Calculated properties

Q: What does rev-vdW-DF2 give for the band of the antisymmetric N-C stretch of CH3 bonded to N (mixed with the rock of CH3 bonded to N; 2 modes per cell) at the reacting site after the step O-SiMe3* + Sn(NMe2)4 → O-Sn(NMe2)3* + SiMe3(NMe2) (earlier: SiMe3(NMe2) binds at O-H and loses NMe2 as HNMe2) on Q³ α-cristobalite SiO2(101) surface (4.9 SiOH nm⁻²) (slab model with a cell area of 1.6 nm²) (remark: the product may have lower forms)?
A: The avg. bond length (stretching bonds) is 1.463 Å.

Q: What does DFT (PBEsol) give for the band of the O-H stretch of hydrogen-bonded OH bonded to In and Zr (one mode per cell) at the reacting site after the step O-ZrCl3* + H2O → O-ZrCl2(OH)* + HCl (earlier: ZrCl4 binds at O-H and loses Cl as HCl) on amorphous InGaZnO4 surface carrying 6.9 × 10¹⁴ OH/cm² (slab model with a cell area of 1.2 nm²) (remark: one small patch, and a learned potential made the glass; other bonds also changed, which the equation doesn't show; the product may have lower forms)?
A: The avg. bond length (stretching bonds) is 1.031 Å.

Task: estimate the DFT (PBEsol) result for the band of the Ge-H stretch of GeH bonded to Ge and two Si (one mode per cell) at the reacting site after the step O-H* + SiMe3(NMe2) → O-SiMe3* + HNMe2 on Si0.5Ge0.5(100) surface with OH on the dimer Si and H on the dimer Ge, in a zigzag pattern along each row (slab model with a cell area of 1.2 nm²) (remark: one random arrangement of the alloy; the product may have lower forms).
Answer: avg. bond length (stretching bonds) 1.551 Å

Q: What does DFT (PBEsol) give for the band of the W-Cl stretch of Cl bonded to Ru and W (one mode per cell) at the reacting site after the step WCl4* → WCl3* + Cl* (earlier: WCl5 dissociates at its bond to Cl) on pristine Ru(0001) (slab model with a cell area of 1.0 nm²) (remark: the product may have lower forms)?
A: The avg. bond length (stretching bonds) is 2.327 Å.

Task: estimate the DFT (PBEsol) result for the band of the O-H stretch of OH bonded to Hf (one mode per cell) at the reacting site before the step O-H* + AlMe3 → O-AlMe2* + CH4 on (-111) facet of monoclinic HfO2 hydroxylated to 2.3 terminal and 2.3 bridging OH sites per nm² (slab model with a cell area of 1.3 nm²).
Answer: avg. bond length (stretching bonds) 0.972 Å

Q: What does r2SCAN+rVV10 give for the band of the Si-N stretch of NH2 bonded to Si (mixed with the motion of the slab's own bonds; rock of NH2 bonded to Si; 5 modes per cell) at the reacting site after the step N-H* + HfI4 → N-HfI3* + HI on β-Si3N4(0001) surface terminated with 6.0 NH2 and 6.0 NH per nm² (slab model with a cell area of 1.5 nm²) (remark: the product may have lower forms)?
A: The avg. bond length (stretching bonds) is 1.719 Å, the Cartesian harmonic force constant k coupling the two atoms along their bond is 21.0 eV/Å² and the relative weight of the specified vibration in the band is 59 %.

Task: estimate the r2SCAN+rVV10 result for the band of the Si-Ge stretch of GeH3 bonded to Si (mixed with the motion of the slab's own bonds; one mode per cell) at the reacting site after the step GeH4(g) → GeH3* + H* (at the two atoms of one dimer (bare Si and bare Sn)) on clean Si(001)-2×1 (2.4 nm² cell) (remark: the product may have lower forms).
Answer: avg. bond length (stretching bonds) 2.373 Å and Cartesian harmonic force constant k coupling the two atoms along their bond 8.5 eV/Å²

Task: estimate the DFT (PBEsol) result for the band of the symmetric N-H stretch of weakly hydrogen-bonded NH2 bonded to Ga and Hf (one mode per cell) at the reacting site after the step N-H* + HfCl4 → N-HfCl3* + HCl on GaN(10-10), with one NH2 on each top Ga and one H on each top N (1.0 nm² cell) (remark: the product may have lower forms).
Answer: avg. bond length (stretching bonds) 1.031 Å

Q: What does DFT (PBEsol) give for the band of the symmetric Co-C stretch of CH bonded to two C and Co (one mode per cell) at the reacting site after the step CoCp(CO)2 → Co(C5H5)(CO)* + CO* on pristine Mo(110) (slab model with a cell area of 1.1 nm²) (remark: the product may have lower forms)?
A: The avg. bond length (stretching bonds) is 2.061 Å.

Task: estimate the r2SCAN+rVV10 result for the band of the C-C stretch of CH bonded to two C and Pt (mixed with the bend of CH bonded to two C and Pt; bend of CH bonded to two C, Ir and Pt; the highest in wavenumber of 3 such; one mode per cell) at the reacting site after the step Pt(MeCp)Me3 → C9H15Pt* + H* (Pt(MeCp)Me3 dissociates at a C-H bond of the ring's methyl) on pristine Ir(111) (slab model with a cell area of 1.0 nm²) (remark: the product may have lower forms).
Answer: avg. bond length (stretching bonds) 1.406 Å, Cartesian harmonic force constant k coupling the two atoms along their bond 31.4 eV/Å² and relative weight of the specified vibration in the band 31 %

Task: estimate the DFT (PBEsol) result for the band of the Al-N stretch of NH2 bonded to Al and Hf (2 modes per cell) at the reacting site after the step N-H* + N-Hf(NH2)3* → (N)2Hf(NH2)2* + NH3 (earlier: HfCl4 binds at N-H and loses Cl as HCl, then NH3 replaces the grafted group's Cl with NH2, releasing HCl (three times)) on AlN(10-10) slab with a single H adsorbed on every top-layer N and a single NH2 on every top-layer Al (slab model with a cell area of 0.9 nm²) (remark: the product may have lower forms).
Answer: avg. bond length (stretching bonds) 1.891 Å

Q: What does rev-vdW-DF2 give for the band of the symmetric C-H stretch of CH3 bonded to O (2 modes per cell) at the reacting site after the step O-H* + SiPh(OMe)3 → O-SiPh(OMe)2* + MeOH on hydroxyl-terminated α-Al2O3(0001) (15.3 μ-OH/nm²) (slab model with a cell area of 1.4 nm²) (remark: the product may have lower forms)?
A: The avg. bond length (stretching bonds) is 1.104 Å.

Q: What does r2SCAN+rVV10 give for the band of the O-H stretch of weakly hydrogen-bonded OH bonded to three La (the lower in wavenumber of 2 such; one mode per cell) at the reacting site before the step O-H* + MoO2Cl2 → O-MoO2Cl* + HCl on hydroxylated (0001) surface of hexagonal La2O3 with 10.0 OH groups per square nanometer (slab model with a cell area of 1.2 nm²) (remark: one of several forms of this termination)?
A: The avg. bond length (stretching bonds) is 0.966 Å, the Cartesian harmonic force constant k coupling the two atoms along their bond is 47.5 eV/Å² and the H···O hydrogen-bond length is 2.22 Å.

Task: estimate the r2SCAN+rVV10 result for the band of the S-H stretch of weakly hydrogen-bonded SH2 bonded to Zn (the 3rd highest in wavenumber of 3 such; 2 modes per cell) at the reacting site before the step S-H* + SiMe3(NMe2) → S-SiMe3* + HNMe2 on ZB ZnS(110) at a coverage of 1 H2S per top-layer Zn (2/3 as H2S*, 1/3 as SH* + H*) (slab model with a cell area of 1.2 nm²).
Answer: avg. bond length (stretching bonds) 1.370 Å, Cartesian harmonic force constant k coupling the two atoms along their bond 19.8 eV/Å² and H···S hydrogen-bond length 2.41 Å

Q: What does DFT (PBEsol) give for the band of the C-H stretch of CH3 bonded to N (the 2nd highest in wavenumber of 3 such; 2 modes per cell) at the reacting site after the step Hf(NMe2)4 → Hf(NMe2)3* + NMe2* on clean Ge(100)-p(2×2) with buckled dimers (slab model with a cell area of 1.3 nm²) (remark: another conformer than in r2SCAN+rVV10; the product may have lower forms)?
A: The avg. bond length (stretching bonds) is 1.117 Å.

Task: estimate the DFT (PBEsol) result for the band of the Ga-O stretch of O bonded to Ga and Mo (mixed with the skeletal bend at Mo bonded to Cl and three O; one mode per cell) at the reacting site after the step O-H* + MoO2Cl2 → O-MoO2Cl* + HCl on GaAs(110) slab with a single H adsorbed on every top-layer As and a single OH on every top-layer Ga (slab model with a cell area of 1.4 nm²) (remark: the product may have lower forms).
Answer: avg. bond length (stretching bonds) 1.893 Å